DFT results

r2SCAN meta-GGA run on orthorhombic YMg5Pd [Cmcm] finished: permittivity at 633 nm (ε1) = -16, permittivity at 633 nm (ε2) = 16
r2SCAN+rVV10 run on cubic La4AsS3 [Pm-3m] finished: elastic constant (C11) = 201 GPa, elastic constant (C12) = 23.9 GPa, elastic constant (C44) = 28.3 GPa
r2SCAN meta-GGA run on orthorhombic CsCdScF6 [Imma] finished: energy above hull = 20 meV/atom, cohesive energy = 4.64 eV/atom, density = 4.02 g/cm³
r2SCAN shifted to the HSE06 gap run on rhombohedral Li2YPuO6 [R-3] finished: onset of direct absorption at 1 per μm = 3.39 eV, computed onset above band gap = 0.09 eV, onset of direct absorption at 10 per μm = 3.53 eV, direct absorption at 589 nm = 0.00 per μm, efficiency of an ideal solar cell 0.5 μm thick by direct absorption = 1.7 %
r2SCAN meta-GGA run on orthorhombic Ba4ZnGa3 [Pmm2] finished: mean Bader charge (Ba) = 1.02 e, mean Bader charge (Zn) = -0.84 e, mean Bader charge (Ga) = -1.09 e
r2SCAN meta-GGA run on tetragonal Cu2CrSiS4 [I-42m] finished: net moment = 0.00 μB/atom
r2SCAN meta-GGA run on trigonal Sc2SeO6 [P321] finished: distance to the next valence band = 0.00 eV
r2SCAN meta-GGA run on LiTb2CuO2Se2 [P-4m2] finished: electron mass (in the ab plane) = 0.36 m_e, electron mass (along c) = 1.1 m_e
r2SCAN meta-GGA run on tetragonal ThOs2Si2 [I4/mmm] finished: interband ε2 (3 eV) = 11, interband ε2 (5 eV) = 11
r2SCAN meta-GGA run on monoclinic Ce3ONS2 [C2/m] finished: electrons per atom (filled shells, N 2p) = 3.8, band centre from the Fermi level (filled shells, N 2p) = -3.12 eV, electrons per atom (filled shells, S 3p) = 4.7, band centre from the Fermi level (filled shells, S 3p) = -4.02 eV
r2SCAN meta-GGA run on monoclinic Na3BN2 [P2_1/c] finished: r2SCAN gap without the coupling = 2.20 eV
r2SCAN meta-GGA run on NiCu4Au2 [I4/mmm] finished: absorption of a small sphere in water (400 to 700 nm) = 20 μm²/μm³, absorption of a small sphere in water (700 to 1350 nm) = 5.4 μm²/μm³